Within HSE, O vacancy close to the Ge(001)/GeO2 interface (z = 0.1 Å into a-GeO2 (z = 0 at interface 2), bonding neighbors: 2 Ge) (remark: one site in one model; a metastable level; this method missed its lab check) is found to have a vertical CTL (-2 → -1) referenced to the Ge VBM of 0.10 eV, a Franck-Condon relaxation energy in charge state -1 after the vertical transition from -2 of 0.54 eV and a total mass-weighted displacement, -1/-2 of 3.9 amu^½ Å.